Calculations on the initial uptake of W(CO)6 after the inhibitor butanethiol (100 Pa; a layer with a one-molecule gap in each cell wherever it stays) on bare TiN(100) versus amorphous SiO2 with 4.1 OH per nm² (precursor at 10 Pa) with transition-state theory on rev-vdW-DF2//r²SCAN+rVV10 (no better than guessing on published processes) (remark: this method missed its lab check on sticking probabilities; first steps on ideal surfaces, not a film's selectivity; one patch of a glass that a learned potential made; the slab has a lower form; this approach missed its lab check on selectivity; uptake on TiN(100) may be too high) yield a lg of the uptake rate on TiN(100) relative to that on SiO₂, at 150 °C of -24.2 and a lg of the uptake rate on TiN(100) relative to that on SiO₂, at 250 °C of -20.2.